Simulation summary

a fit to the RPA's screening (on r2SCAN's bands) predicts that C6ON4 in P21/c has an inverse screening length of 1.32 Å⁻¹.